DFT results

Calculations on Cs2MgBr2Cl2 (#139) with DFT (PBEsol) yield a static εr of 7.0.
With DFT (PBEsol), we obtain for ThZrTiO6 (#8) a static εr of 35.4.
Calculations on ordered CdSe0.25S0.75 (#215) with DFT (PBEsol) (remark: doubtful) yield a static εr of 10.6.
With DFT (PBEsol), we obtain for Mg6SnO8 (Fm-3m) a static εr of 10.0.
With DFT (PBEsol), we obtain for BeCdSeTe (#156) (remark: doubtful) a static εr of 9.7.
With DFT (PBEsol), we obtain for SrAl2TiO6 (#15) a static εr of 11.3.
Calculations on MgGa2O4 (R3m) with DFT (r2SCAN) yield a static εr of 10.0. Experimentally, MgGa2O4 (spinel, Fd-3m) has a static permittivity of 9.3 (maximum value among ceramics).
Calculations on BaCuAsS4 (#82) with r2SCAN+D3(BJ)-ATM yield a static εr of 10.7.
With DFT (PBEsol), we obtain for ordered BaAgCuSe0.5S1.5 (#8) a static εr of 21.1.
With DFT (PBEsol), we obtain for Ba3Be3AsP2H3 (#146) a static εr of 14.7.
With DFT (PBEsol), we obtain for ordered Sn0.125Si0.875C (#25) (remark: doubtful) a static εr of 11.0.
Calculations on Al6N4AsP (#8) with DFT (PBEsol) yield a static εr of 13.4.
With DFT (PBEsol), we obtain for AgZnPS4 (#82) a static εr of 9.1.
With DFT (PBEsol), we obtain for Au3TaSe3S (#160) (remark: doubtful) a static εr of 9.0.
With DFT (PBEsol), we obtain for Al3AsP2 (#9) a static εr of 10.9.
Calculations on ScAl2B3N6 (#157) with DFT (PBEsol) yield a static εr of 15.1.
With DFT (PBEsol), we obtain for ordered Na0.5Li2.5TeF (#139) (remark: doubtful) a static εr of 38.5.
With DFT (PBEsol), we obtain for ordered Hf1.25Zr0.75N2O (#44) (remark: doubtful: it relaxed to a cell whose proportions differ from the given one's by over 8%) a static εr of 13.7.
With DFT (PBEsol), we obtain for CuAgB2Se4 (#82) a static εr of 11.1.
Calculations on Al2SiO5 (#63) with DFT (PBEsol) yield a static εr of 11.2. Experimentally, Al2SiO5 (sillimanite, Pnma) has a static permittivity of 11 (at 1 MHz).
Calculations on ordered CuBSTe0.5Se0.5 (#5) with DFT (PBEsol) (remark: doubtful) yield a static εr of 11.2.
With DFT (PBEsol), we obtain for PbCd2HgSe4 (#121) a static εr of 13.9.
With r2SCAN+D3(BJ), we obtain for Na2LiSc6Nb3N12 (#42) a static εr of 35.1.
Calculations on ordered MgAl1.5Ga0.5O4 (#8) with DFT (r2SCAN) yield a static εr of 8.8.
With DFT (PBEsol), we obtain for Al2Ga4P5As (#1) a static εr of 12.2.
With DFT (PBEsol), we obtain for YTaN2O (#26) a static εr of 25.7.
With DFT (PBEsol), we obtain for CdZn5Se4S2 (#157) (remark: doubtful) a static εr of 10.0.
Calculations on ZnSiCS (#156) with DFT (PBEsol) yield a static εr of 11.0.
With DFT (PBEsol), we obtain for LuSc3C2F4 (Cm) (remark: doubtful) a static εr of 26.6.
Calculations on Ba2CP2Br2 (#12) with DFT (PBEsol) yield a static εr of 9.6.
Calculations on RbK2OCl (#127) with DFT (PBEsol) (remark: doubtful) yield a static εr of 11.7.
With DFT (r2SCAN), we obtain for chalcopyrite cadmium silicon arsenide (remark: doubtful) a static εr of 13.9.